DFT results

Q: What does r²SCAN+rVV10 give for SrZr2Se4 in Cmcm?
A: The unscreened Drude plasma frequency ħω_p is 1.71 eV, the unscreened plasma energy (minimum over polarisation directions) is 1.08 eV, the energy of the lowest plasmon mode is 17.53 eV, the solar absorptance of an opaque sample is 67 %, the daylight transmission at 10 nm thickness is 55 % and the hyperbolic spectral bandwidth Δ(ħω) is 0.31 eV.